Computed values

Compound  Symmetry  System  Method  Remark  Result
NaSr3Sb2H  Immm  -  HISS  -  calculated lowest direct band-gap energy E_dir 1.864 eV
hexagonal ZrTaMo2S8  P-6m2  As on the S site (site 1 of 4), 1 in 32  HSE06+D3(BJ)  doubtful: it includes the strain energy of another functional's geometry  ΔE_sub 2.74 eV
hexagonal AuCuGa2O4  P-6m2  -  r2SCAN+D4  -  CBM effective mass 0.46 mₑ
triclinic Au3GeSb  P-1  (010)-oriented surface, 18.7 Å film  r2SCAN  doubtful  DOS within ~0.2 eV of E_F 0.373 states/eV per atom
monoclinic CsVP2S7  C2  -  HSE06  -  calculated bandgap 2.37 eV
tetragonal Ag12Zn3Al  P4/mmm  neutral Zn vacancy (site 1 of 2), 32-atom cell  PBEsol  -  DOS within ~0.4 eV of E_F 0.290 states/eV per atom
rhombohedral CoCu6  R-3  -  HSE12s  -  calculated bandgap 0.00 eV
tetragonal Sn7GeS2Se4Te2  I4mm  -  LDA  doubtful: it includes the strain energy of another functional's geometry  formation energy from the elements -0.39 eV per atom
orthorhombic Ba3Cu2O5  Immm  (010)-oriented surface, 4.0 Å film  HSE06  -  calculated bandgap 0.47 eV
orthorhombic BaPb5HfO8  Immm  -  PBEsol  -  average volume per atom 18.1 Å^3/atom
MnCo2Ga8  Cmmm  -  PET-OMat-S (machine-learned potential)  -  formation energy from the elements -0.19 eV per atom
monoclinic CsH4AlO2F4  C2/c  neutral interstitial Al, 24-atom cell  HSE06  -  calculated largest eigenvalue gap in the neighborhood of the Fermi level 3.454 eV; calculated energy gap between occupied and unoccupied states 2.359 eV; net spin magnetisation per cell 1 μ_B